With r²SCAN, we obtain for the Cu$_\text{i}$-Si$_\text{Hf}$ complex in m-hafnium dioxide (charge state +1) a q$_{Bader}$(O) for one atom 3.9 Å from the defect center of -1.36 e.